DFT results

Formula & Space group & Method & Volume per atom [A^3/atom] \\
\hline
Cs3IrF6 & C2/m & DFT (r2SCAN) & 21.6 \\
Rb2Cd2OSe2 & P-1 & DFT (PBEsol) & 26.6 \\